Computed values

Crystal & Symmetry & System & lab value & Theory & Remark & Result \\
\hline
cubic gallium monophosphide & Pa-3 & - & GaP (zincblende, F-43m): density 4138 kg/m³ (298 K) & r²SCAN & - & mass density 4.478 g/cc; mean nearest-neighbour (NN) spacing 2.315 Å; cell length a 6.685 Å; avg. NN distance at the P site (4 neighbors) 2.388 Å \\
rhombohedral BaIn$_2$SnO$_6$ & R-3 & - & - & r²SCAN & - & mass density 5.727 g/cc; mean nearest-neighbour (NN) spacing 2.170 Å; cell length a 5.562 Å; c lattice constant 18.89 Å; avg. NN distance at the Ba site (6 neighbors) 2.730 Å \\
Ga2Te5 & Cmc21 & - & Ga2Te5 (tetragonal, I4/m): density 5.85 g/cm³ & r2SCAN+rVV10 & - & mass density 5.683 g/cc; mean nearest-neighbour (NN) spacing 2.669 Å; cell length a 4.169 Å; cell length b 16.09 Å; c lattice constant 13.55 Å; avg. NN distance at the Ga site (4 neighbors) 2.659 Å \\
L12 Pd$_3$Sn & Pm-3m & -2% equibiaxial strain in (001) & - & r²SCAN & - & mass density 11.54 g/cc; mean nearest-neighbour (NN) spacing 2.773 Å; shortest Sn–X distance (X in the first shell) 2.773 Å; largest Sn–ligand distance in the first coordination shell 2.835 Å; strain component in the direction normal to (001) 2.348 % \\
tetragonal Sc$_2$MnCdC & P4/mmm & - & - & PBEsol & not the ground state; doubtful & mass density 5.765 g/cc; mean nearest-neighbour (NN) spacing 2.246 Å; cell length a 4.569 Å; c lattice constant 3.715 Å; avg. NN distance at the Cd site (12 neighbors) 3.040 Å \\
tetragonal FeNi$_9$Li$_2$ & P4/mmm & - & - & r²SCAN & - & mass density 7.761 g/cc; mean nearest-neighbour (NN) spacing 2.463 Å; cell length a 3.504 Å; c lattice constant 10.42 Å; avg. NN distance at the Li site (12 neighbors) 2.471 Å \\
TiCu2Al5 & I4/mmm & - & - & r²SCAN & - & mass density 4.515 g/cc; mean nearest-neighbour (NN) spacing 2.594 Å; cell length a 3.970 Å; c lattice constant 14.46 Å; avg. NN distance at the Cu site (12 neighbors) 2.640 Å \\
Mn5FeAu2N2 & I4/mmm & - & - & r²SCAN & - & mass density 9.761 g/cc; mean nearest-neighbour (NN) spacing 2.160 Å; cell length a 5.679 Å; c lattice constant 7.939 Å; avg. NN distance at the Mn site (2 neighbors) 2.002 Å \\
monoclinic MoFe$_3$B$_4$ & Cc & - & - & r²SCAN & - & mass density 7.169 g/cc; mean nearest-neighbour (NN) spacing 1.978 Å; cell length a 5.940 Å; cell length b 11.24 Å; c lattice constant 5.163 Å; ∠(a, c) of the conventional cell 124.5 deg \\
orthorhombic Rh$_3$Au & Cmmm & - & - & r²SCAN & - & mass density 14.30 g/cc; mean nearest-neighbour (NN) spacing 2.743 Å; cell length a 5.512 Å; cell length b 7.714 Å; c lattice constant 2.761 Å; avg. NN distance at the Rh site (12 neighbors) 2.748 Å \\
orthorhombic Y$_2$NiPdGe & Imm2 & - & - & r²SCAN & - & mass density 7.138 g/cc; mean nearest-neighbour (NN) spacing 2.646 Å; cell length a 4.249 Å; cell length b 8.359 Å; c lattice constant 5.444 Å; avg. NN distance at the Ge site (4 neighbors) 2.565 Å \\
WAu8 & I4/mmm & - & - & PBEsol & - & mass density 19.22 g/cc; mean nearest-neighbour (NN) spacing 2.802 Å; cell length a 8.962 Å; c lattice constant 3.785 Å; avg. NN distance at the W site (12 neighbors) 2.844 Å \\
orthorhombic CsKAs$_3$ & Fmmm & - & - & r²SCAN & - & mass density 3.619 g/cc; mean nearest-neighbour (NN) spacing 2.886 Å; cell length a 8.778 Å; cell length b 10.10 Å; c lattice constant 16.43 Å; avg. NN distance at the As site (2 neighbors) 2.392 Å \\
Au2Ag6Bi & Immm & - & - & r²SCAN & - & mass density 12.27 g/cc; mean nearest-neighbour (NN) spacing 2.854 Å; shortest Bi–X distance (X in the first shell) 3.034 Å \\
Pb5ZnSe5Te & P3 & - & - & r²SCAN & - & mass density 6.403 g/cc; mean nearest-neighbour (NN) spacing 2.775 Å; cell length a 8.834 Å; c lattice constant 6.232 Å; avg. NN distance at the Pb site (4 neighbors) 3.029 Å \\
Ge3Sn8C & P3m1 & - & - & r²SCAN & - & mass density 5.661 g/cc; mean nearest-neighbour (NN) spacing 2.557 Å; cell length a 4.322 Å; c lattice constant 21.39 Å; avg. NN distance at the Sn site (4 neighbors) 2.715 Å \\
tetragonal Pb$_2$Ti$_2$O$_5$ & P4/mmm & - & - & r²SCAN & - & mass density 7.836 g/cc; mean nearest-neighbour (NN) spacing 2.134 Å; cell length a 3.878 Å; c lattice constant 8.318 Å; avg. 1NN shell distance (Pb site) 2.823 Å \\
triclinic Be$_2$SnSiPAs$_3$ & P1 & - & - & HSE06 & - & mass density 4.415 g/cc; mean nearest-neighbour (NN) spacing 2.259 Å; cell length a 5.404 Å; cell length b 5.405 Å; c lattice constant 6.622 Å; avg. NN distance at the Si site (4 neighbors) 2.349 Å \\
rhombohedral AlBP$_2$ & R3m & - & - & r²SCAN & - & mass density 2.598 g/cc; mean nearest-neighbour (NN) spacing 2.097 Å; cell length a 3.527 Å; c lattice constant 35.50 Å; avg. 1NN shell distance (P site) 2.168 Å \\
orthorhombic SnGePb$_8$ & Imm2 & - & - & r²SCAN & - & mass density 7.822 g/cc; mean nearest-neighbour (NN) spacing 2.915 Å; cell length a 4.782 Å; cell length b 4.798 Å; c lattice constant 34.22 Å; avg. NN distance at the Pb site (4 neighbors) 2.963 Å \\
hexagonal Fe$_3$SnTe$_2$ & P6$_3$/mmc & - & - & rVV10 & - & mass density 6.949 g/cc; mean nearest-neighbour (NN) spacing 2.532 Å; cell length a 4.284 Å; c lattice constant 16.28 Å; avg. NN distance at the Sn site (3 neighbors) 2.474 Å \\
CuAu-I ordered InGaAs2 & P-4m2 & - & - & r²SCAN & - & mass density 5.436 g/cc; mean nearest-neighbour (NN) spacing 2.518 Å; cell length a 4.154 Å; c lattice constant 5.918 Å; shortest Ga–X distance (X any atom) 2.484 Å \\
orthorhombic Ag$_2$PbSSe$_2$ & Cmc2$_1$ & - & - & r²SCAN & - & mass density 6.129 g/cc; mean nearest-neighbour (NN) spacing 2.580 Å; cell length a 12.90 Å; cell length b 7.375 Å; c lattice constant 6.980 Å; avg. NN distance at the Pb site (4 neighbors) 2.636 Å \\
MnRh3O8 & R-3m & - & - & rev-vdW-DF2 & - & mass density 5.973 g/cc; mean nearest-neighbour (NN) spacing 1.948 Å; cell length a 6.034 Å; c lattice constant 13.00 Å; avg. NN distance at the Rh site (6 neighbors) 1.997 Å \\